According to r2SCAN meta-GGA, Sn2IrCa(0 1 0) surface [Cmcm, No. 63] has an electron work function of 3.02 eV.

At the r2SCAN+rVV10 level, SnInTe2(10-11) surface [R-3m, No. 166] shows an electron work function of 4.29 eV.

At the r2SCAN meta-GGA level, A15 IrCr3(1 1 0) surface shows an electron work function of 4.04 eV.

According to r2SCAN+rVV10, CaAs2P(1 0 -1) surface [P-1, No. 2] has an electron work function of 4.87 eV.

According to r2SCAN meta-GGA, the (130) surface of La3Pt2Si3 [Cmcm] has an electron work function of 3.25 eV.

At the r2SCAN+rVV10 level, Y3C2(0001) surface [P-3m1, No. 164] shows an electron work function of 3.67 eV.

According to r2SCAN meta-GGA, MnMo2B2(3 0 1) surface [P4/mbm, No. 127] has an electron work function of 4.39 eV.

At the r2SCAN+rVV10 level, Sc2LiO3(1 0 3) surface [Immm, No. 71] shows an electron work function of 2.48 eV.

According to r2SCAN meta-GGA, ZrHfO(3 0 -2) surface [P21/c, No. 14] has an electron work function of 3.18 eV.

According to r2SCAN meta-GGA, Cu2Tb3Ge4(4 0 -1) surface [C2/m, No. 12] has an electron work function of 3.85 eV.

At the r2SCAN meta-GGA level, the (101) surface of Th2S3 [Pnma] shows an electron work function of 3.77 eV.

According to r2SCAN+rVV10, Pd2YSr(0 0 1) surface [P21/m, No. 11] has an electron work function of 2.20 eV.